Simulation summary

HSE gives FeV(PO4)2F2 (P-1) a calculated smallest valence-to-conduction band separation at the same k-point of 2.45 eV. r²SCAN gives NbTeO5 (P1) a C45 of 23.4 GPa, a C46 of -32.4 GPa and a C56 of -19.2 GPa. r2SCAN+rVV10 gives Cs2Se4S (P-1) a hole effective mass along a direction 17° from [011] of 0.61 m_0, a hole effective mass at 5 degrees from the crystallographic a direction of 3.3 m_0 and a hole effective mass along a direction 9° from [01−1] of 10 m_0. r2SCAN + spin-orbit coupling gives Ag3VO4 (Pmn21) a VB spin splitting of 13 meV, a spin splitting Δ_CB of 0.00 meV and a spin-splitting coefficient α_CB of 0.05 eV Å. r²SCAN gives BaSeO3 (P21/c) a conduction-band effective mass of 1.10 m_0. r2SCAN+U shifted to the HSE06 gap predicts that TlV4O10 (P-1) has an index of refraction for b-polarized light (589 nm) of 1.77, a RI (λ = 589 nm, ⊥ ab plane) of 2.39 and an index of refraction at 589 nm approximately perpendicular to the bc-plane of 3.00. r2SCAN+U gives Cr2NbV3(PO4)6 (P1) a B_0 of 135 GPa. r²SCAN predicts that Nb4GeC2N (P-6m2) has a worst-axis ρ_0λ of 18.3 ×10⁻¹⁶ Ω m².